Ba2MgSO6 (space group Fm-3m), (110) surface, 11.0 Å film by DFT (r2SCAN) → computed band gap 1.75 eV
rhombohedral Nb2CSb (space group R-3m, rhombohedral), (11-20) surface, 8.2-Å-thick slab by HSE12s → computed band gap 0.00 eV
hexagonal B6P5N (space group P-62m, hexagonal) by GFN1-xTB (tight binding) → computed band gap 0.49 eV
tetragonal zirconium cobalt silicide (ZrCoSi) (space group P4/nmm, tetragonal), (100) surface, 9.3-Å-thick slab by r2SCAN+rVV10 → computed band gap 0.00 eV
orthorhombic titanium vanadium oxide (Ti3VO8) (space group Immm, orthorhombic) by hybrid DFT (HSE06) → computed band gap 2.35 eV
cubic rubidium palladium fluoride (Rb2PdF6) (space group Fm-3m, cubic), (111) surface, 4.9-Å-thick slab by hybrid DFT (HSE06) → computed band gap 4.86 eV
hafnium tungsten titanium oxide (HfWTi2O8), (100)-oriented film, approximately 10 Å in thickness, {100}-oriented with respect to the parent tetragonal axes by DFT (PBEsol) → computed band gap 0.00 eV
MgCd2Hg2Te5 (space group Imm2) by vdW-DF-C09 → computed band gap 0.39 eV
orthorhombic titanium cobalt nickel silicide (Ti2CoNiSi2) (space group Pmc21, orthorhombic) by HISS → computed band gap 0.00 eV
monoclinic CdSnGe2O6 (space group C2/c, monoclinic), (010) surface, 10.0-Å-thick slab by HSE12s → computed band gap 2.43 eV
orthorhombic niobium molybdenum sulfide (NbMoS4) (space group Pmmn, orthorhombic), two-dimensional crystal, 1-layer-thick film by rev-vdW-DF2 → computed band gap 0.00 eV
orthorhombic lanthanum scandium oxide (La3ScO6) (space group Amm2, orthorhombic) by hybrid DFT (HSE06) → computed band gap 5.13 eV
rhombohedral Fe-Co-Ni compound Fe2CoNi (space group R3m, rhombohedral), (11-20) surface, 7.4-Å-thick slab by hybrid DFT (HSE06) → computed band gap 0.00 eV
CoAg3Zn4 (space group P4/mmm), (110) surface, 8.0 Å film by DFT (PBEsol) → computed band gap 0.00 eV
LaPdAuAg (space group R3m), (11-20) surface, 4.6 Å film by hybrid DFT (HSE06) → computed band gap 0.00 eV
orthorhombic ordered Hg0.5Zn0.5Te (space group Pmn21, orthorhombic), (100) surface, 8.9-Å-thick slab by DFT (LDA) → computed band gap 0.98 eV